Calculated properties

[r2SCAN on HSE06 geometries] AlN, defect pair of a vacant N site and a Zr dopant on an Al site, charge -1, spin 1/2, about Cs symmetry, nucleus: Al with 3 N at 1.91 to 1.95 Å, 2.75 Å from the atom with the most spin: quadrupole coupling eQVzz/h of ²⁷Al = -7.83 MHz, net spin on the atom (in its Voronoi cell) = 0.055 electrons